[r2SCAN] GaAlP2 (Cm) (remark: doubtful: it includes the strain energy of another functional's geometry): formation energy from the elements = -0.63 eV/atom
[r²SCAN+rVV10] Pt1 S2 Se2 Sn1 (Pm): formation energy from the elements = -0.50 eV/atom
[LDA] Bi2 In1 Sb1 Te6 (Cm), ultrathin sheet, 1 monolayer (remark: doubtful: it includes the strain energy of another functional's geometry): formation energy from the elements = -0.13 eV/atom
[PBEsol] Nb2 O8 Sn1 V1 (Imm2): formation energy from the elements = -2.38 eV/atom
[PBE+D3(BJ)] Mo3Se2S4 (P1), sheet, 1 layer: formation energy from the elements = -0.80 eV/atom
[vdW-DF-C09] Ge1 Mo1 Si1 (I4mm) (remark: doubtful: it includes the strain energy of another functional's geometry): formation energy from the elements = -0.32 eV/atom
[r2SCAN] double perovskite K2AgSbCl6 (remark: doubtful: it includes the strain energy of another functional's geometry): formation energy from the elements = -1.42 eV/atom
[MACE-MPA-0+D3(BJ) (machine-learned potential)] Hf2 O8 Si1 Sn1 (Pm): formation energy from the elements = -2.98 eV/atom
[PET-MAD-S 1.6+D3(BJ) (machine-learned potential)] ordered InSe0.75S0.25 (Cm): formation energy from the elements = -0.69 eV/atom
[r2SCAN] Li2 N8 Pt3 S1 (R-3m): formation energy from the elements = 0.65 eV/atom
[PBE+D3(BJ)] VNbAs2Br2 (Cm): formation energy from the elements = -0.42 eV/atom
[rev-vdW-DF2] Ca1 Cd1 Mg1 S3 (P-62m) (remark: doubtful: it includes the strain energy of another functional's geometry): formation energy from the elements = -1.36 eV/atom
[r2SCAN] Zr2FeB2 (P4/mbm) (remark: doubtful: it includes the strain energy of another functional's geometry): formation energy from the elements = -0.57 eV/atom
[PBE+D3(BJ)] NaCl-type cesium iodide (remark: doubtful: it includes the strain energy of another functional's geometry): formation energy from the elements = -1.80 eV/atom [measured: CsI (B2, Pm-3m): formation enthalpy = -346.6 kJ/mol (298.15 K)]
[PET-OMat-S+D3(BJ) (machine-learned potential)] Bi1 Sb3 Se1 Te5 (Cm), ultrathin sheet, 1 monolayer: formation energy from the elements = -0.09 eV/atom
[optB86b-vdW] Ge1 Si3 Sn2 (Imm2) (remark: doubtful: it includes the strain energy of another functional's geometry): formation energy from the elements = 0.13 eV/atom
[PET-MAD-S 1.6+D3(BJ) (machine-learned potential)] F2 Ga2 Hf1 P4 Zr1 (Imm2): formation energy from the elements = -1.14 eV/atom
[PBE] Al2 Ga1 H9 (P-3m1): formation energy from the elements = 0.12 eV/atom
[r2SCAN] CdHgBeZnS4 (Cm): formation energy from the elements = -0.70 eV/atom
[MACE-MPA-0 (machine-learned potential)] ordered PbS0.5Se0.5 (P3m1): formation energy from the elements = -0.47 eV/atom
[rev-vdW-DF2] Cr1 I1 P1 (R3m), ultrathin sheet, 1 monolayer: formation energy from the elements = 0.12 eV/atom
[MACE-MPA-0 (machine-learned potential)] La1 Nb1 O4 Pb2 S2 (Pmm2): formation energy from the elements = -1.73 eV/atom
[LAK] As1 Nb1 P1 (Cm) (remark: doubtful: it includes the strain energy of another functional's geometry): formation energy from the elements = -0.55 eV/atom
[PW91] sodium lanthanum titanate (Cmmm) (remark: doubtful: it includes the strain energy of another functional's geometry): formation energy from the elements = -3.18 eV/atom